First-principles data

Crystal, System, Theory, Remark, Result
"fluorinated m-HfO₂(1̄11), F areal density 18.3 × 10¹⁴ cm⁻²", "ligand transfer F* + SiCl3(CH3) → Cl* + SiFCl2(CH3), which hands Cl to a top Hf atom (originally bonded to 5 F and 3 O), 1.31 nm² supercell", ωB97M-V//r2SCAN+rVV10, "not checked against measurements; the product has a lower form; the starting site has a lower form; the surface is metastable, as it has a lower form", reaction energy ΔE = E(separated products) − E(separated reactants) 0.72 eV; desorption energy of the volatile product 1.10 eV
elementary step AlF₂* + * → AlF* + F* on W(110), -, r2SCAN+rVV10//rev-vdW-DF2, this method puts whole depositions too far uphill, reaction energy with each species adsorbed separately 0.22 eV
the reaction CH3C(C)CHC(CH2)CH3* + O* → CH3C(C)CHC(CH)CH3* + OH* on Ru(0001), -, r2SCAN+rVV10//rev-vdW-DF2, not checked against measurements, reaction energy with each species adsorbed separately 0.20 eV
fragmentation of surface-bound Al(CH₃CH(CH₂)CH₃)3I into Al(CH₃CH(CH₂)CH₃)2I and CH₃CH(CH₂)CH₃ adsorbates on the aluminum-terminated (110) face of Al₃Ti, -, r2SCAN+rVV10//rev-vdW-DF2, this method puts whole depositions too far uphill, reaction energy with each species adsorbed separately -0.42 eV
clean (110) surface of molybdenum, "reaction [CH3O3S]* + MoCl5 → Cl* + [CH3O3S]MoCl4* at a full inhibitor layer of methanesulfonic acid (bound by MeSO3H → CH3SO3* + ½ H2; 5.9 per nm²), less one molecule per cell,, surface cell area 1.54 nm²", r2SCAN+rVV10, not checked against measurements; the reference layer relaxed to a lower form, reaction energy from the separated reactants to the adsorbed products -1.96 eV
"Si(100)-(2×1):H, one H per surface dimer atom", "reaction Si-H* + SiH2(NEt2)2 → Si-SiH2(NEt2)* + HNEt2 (ligand exchange on a hydrogen-ended surface), 1.18 nm² supercell", ωB97M-V//r2SCAN+rVV10, not checked against measurements; the by-product is still bonded, "energy of reaction from isolated reactants to adsorbed products, before any product desorbs 0.14 eV; desorption energy of the gas-phase product -0.02 eV"
amorphous SiO₂ with 4.1 OH/nm², "reaction O-H* + SiH3Cl → O-SiH2Cl* + H2, surface cell area 1.45 nm²", optB88-vdW//r2SCAN+rVV10, not checked against measurements; one patch of a glass that a learned potential made; the slab has a lower form, "reaction energy from the separated reactants to the adsorbed products -1.02 eV; net reaction energy with reactants and products at infinite separation -0.95 eV; annealed-surface reaction energy, separated reactants to separated products -1.17 eV; E_des of the gaseous product 0.07 eV"
clean (0001) surface of cobalt, "reaction HfCp(OMe)3 → Hf(C5H5)(OMe)2* + OMe* (HfCp(OMe)3 = (cyclopentadienyl)trimethoxohafnium), surface cell area 0.84 nm²", rev-vdW-DF2//r2SCAN+rVV10, not checked against measurements, "annealed-surface reaction energy, separated reactants to adsorbed products -1.52 eV"
decomposition of adsorbed CHNH to adsorbed CH and adsorbed NH on the Cu(111) surface, -, rev-vdW-DF2, not checked against measurements, reaction energy with each species adsorbed separately 0.78 eV
organosilicate glass (SiCOH) with CH3/Si = 1 (Si₂₂C₂₂O₃₃H₆₆ model), "reaction Si-CH3 + HCl → Si-Cl + CH4 of one molecule with one Si-CH3 bond, attack on Si bonded to 2 O and 2 C, cleaving one 1.85 Å bond to C that carries 3 H and 1 Si, at 110°, 111° and 112° to that bond, site chosen for low product energy", rev-vdW-DF2 on r2SCAN+rVV10 geometries, the same calculation in r2SCAN+rVV10 missed its lab check on reaction energies; the glass is a bond-switching model, "ΔEr (free gas + empty glass → reacted glass + free gaseous byproduct, < 0 if favorable) -1.18 eV"
reaction Rh(CH2CHCHCH2)(Cp)* + O* → Rh(Cp)* + CH2CHCHCH2O* on Rh(111), -, r2SCAN+rVV10//rev-vdW-DF2, this method puts whole depositions too far uphill; the slab's lower magnetic state isn't used, reaction energy with each species adsorbed separately 0.07 eV
reaction cyclo[C(CH2CH3)(Si)CHCHCHCH]* → (EtCp)* + Si* on Si-terminated NiSi2(111), -, optB88-vdW//rev-vdW-DF2, not checked against measurements, reaction energy with each species adsorbed separately -0.36 eV
bare TiN(100) slab, "reaction Mo(C6H6)2 → C12H11Mo* + H* (by C-H scission, on the surface's metal atoms) at a full inhibitor layer of butanethiol (bound by BuSH → C4H9S* + ½ H2; 5.6 per nm²), less one molecule per cell,, surface cell area 1.78 nm²", rev-vdW-DF2//r2SCAN+rVV10, "not checked against measurements; a spectator ligand has slipped on or left its metal; a structure isn't fully relaxed; other bonds change too; the inhibitors move aside, over an unknown barrier; the reference layer relaxed to a lower form", reaction energy from the separated reactants to the adsorbed products 3.20 eV
surface reaction AlH₃Cl(ads) + Rh(CO)₂(ads) → RhH(CO)₂(ads) + AlH₂Cl(ads) on Al/Rh-terminated RhAl(110), -, r2SCAN+rVV10//rev-vdW-DF2, this method puts whole depositions too far uphill, reaction energy with each species adsorbed separately -0.09 eV
elementary step CF₂O* + * → CFO* + F* on Ir(111), -, rev-vdW-DF2, not checked against measurements, reaction energy with each species adsorbed separately -0.56 eV